Simulation summary

Mg<sub>5</sub>Au<sub>4</sub>Ga<sub>4</sub> (space group I4/m) by DFT (r2SCAN) => Au–Ga nearest-neighbor distance 2.66 Å, Mg–Au nearest-neighbor distance 2.70 Å
HgCdS<sub>2</sub> (space group P-4m2) by r²SCAN+rVV10 shifted to the HSE06 gap => calculated offset of the absorption onset above the band gap 0.02 eV, E<sub>onset</sub> (direct absorption, α = 10/μm) 2.51 eV, direct absorption coefficient at 589 nm 7.7 per μm, ideal solar conversion efficiency of a 0.5 micron thick PV cell without phonon-assisted absorption 32.1 %
BaCuSn<sub>2</sub> (space group Cmcm) by DFT (r2SCAN) => principal EFG component V<sub>zz</sub> at the Ba site 5.47 ×10²¹ V/m², Ba quadrupolar asymmetry parameter η<sub>Q</sub> 0.52, Ba NQCC (absolute value) 31.2 MHz, highest zero-field quadrupole resonance frequency of the Ba nuclei 16.3 MHz, principal EFG component V<sub>zz</sub> at the Cu site 1.15 ×10²¹ V/m², Cu quadrupolar asymmetry parameter η<sub>Q</sub> 0.01
KTl<sub>2</sub>PaS<sub>4</sub> (space group P2/m) by r²SCAN shifted to the HSE06 gap+SOC => n(0) 2.55, ε<sub>∞</sub> 6.49, 589 nm refractive index 2.84, static electronic birefringence 0.306, birefringence at 589 nm 0.499, E<sub>onset</sub> (direct absorption, α = 1/μm) 2.19 eV
RuRh<sub>5</sub>Ga<sub>6</sub> (space group Immm) by DFT (r2SCAN) => ρλ product along the least favorable axis 25.6 ×10⁻¹⁶ Ω m²
Sr<sub>2</sub>CaWO<sub>6</sub> (space group Pmmn) by DFT (r2SCAN) => mean net atomic charge of Sr from Bader analysis 1.66 e, mean net atomic charge of Ca from Bader analysis 1.56 e, mean net atomic charge of W from Bader analysis 3.16 e, mean net atomic charge of O from Bader analysis -1.34 e
Y<sub>6</sub>C<sub>3</sub>Se<sub>2</sub> (space group C2/m) by DFT (r2SCAN) => elastic constant C<sub>11</sub> 173 GPa, elastic constant C<sub>12</sub> 47.9 GPa, elastic constant C<sub>13</sub> 47.9 GPa, elastic constant C<sub>22</sub> 176 GPa, elastic constant C<sub>23</sub> 47.9 GPa, elastic constant C<sub>33</sub> 144 GPa
ZnNi2O4 (space group P1) by r²SCAN+U => width of the fully spin-polarized energy window below the VBM 0.62 eV, CBM offset between the two spin channels 0.53 eV
FeAgZn (space group P4/nmm) by DFT (r2SCAN) => formation energy per atom 0.02 eV per atom
RhGeRuO6 (space group P42nm) by DFT (r2SCAN) => calculated bandgap 0.00 eV
C26H32Cl2N4NiO2 (space group P-1) by r²SCAN+rVV10 => elastic constant C<sub>44</sub> 10.3 GPa, elastic constant C<sub>55</sub> 8.5 GPa, elastic constant C<sub>66</sub> 7.1 GPa, elastic constant C<sub>14</sub> 2.3 GPa, elastic constant C<sub>15</sub> 3.3 GPa, elastic constant C<sub>16</sub> 4.5 GPa
Sr<sub>3</sub>CeS<sub>7</sub> (space group Imm2) by r²SCAN+rVV10 shifted to the HSE06 gap => calculated offset of the absorption onset above the band gap 0.08 eV, E<sub>onset</sub> (direct absorption, α = 10/μm) 2.25 eV, direct absorption coefficient at 589 nm 2.5 per μm, ideal solar conversion efficiency of a 0.5 micron thick PV cell without phonon-assisted absorption 20.5 %
C<sub>10</sub>H<sub>22</sub>N<sub>4</sub>S<sub>2</sub> (space group P2<sub>1</sub>/c) by r²SCAN+rVV10 => per-atom electron population of the occupied C(2p) states 2.9, occupied C 2p band center relative to the valence band maximum -5.55 eV, per-atom electron population of the occupied H(1s) states 0.6, occupied H 1s band center relative to the valence band maximum -5.99 eV, per-atom electron population of the occupied N(2p) states 3.0, occupied N 2p band center relative to the valence band maximum -4.28 eV
HfPd<sub>6</sub>Ge (space group Cmmm) by DFT (r2SCAN) => Ge NQCC (absolute value) 19.7 MHz, highest zero-field quadrupole resonance frequency of the Ge nuclei 3.22 MHz
MnPtSbO6 (space group C2/c) by r²SCAN+U => magnitude of the Mn spin magnetic moment with spin-orbit coupling 3.52 μ_B, net spin magnetisation including spin-orbit coupling 4.01 μB per formula unit
Ti4TaAl3 (space group P4/mmm) by DFT (r2SCAN) => elastic constant C<sub>11</sub> 179 GPa, elastic constant C<sub>12</sub> 76.2 GPa, elastic constant C<sub>13</sub> 119 GPa, elastic constant C<sub>33</sub> 136 GPa, elastic constant C<sub>44</sub> 116 GPa, elastic constant C<sub>66</sub> 102 GPa